First-principles data

Crystal & Symmetry & Theory & Result \\
\hline
tetragonal TiNbMoRh & P4mm & DFT-r2SCAN & unscreened plasma energy of free electrons 3.22 eV; least unscreened plasma energy over polarisations 2.42 eV; lowest plasmon 11.31 eV; plasmonic quality −ε1/ε2 at 633 nm 0.19; sunlight absorbed by an opaque piece 35 %; daylight through a 10 nm film 13 % \\
rhombohedral Li₁₆Ta₂ON₈ & R3̄ & DFT-r2SCAN & bulk over shear modulus 1.29; longitudinal sound speed 6.79 km/s; transverse sound speed 4.19 km/s; mean sound speed 4.63 km/s; Debye temperature 649 K; minimum lattice thermal conductivity 1.9 W/(m K) \\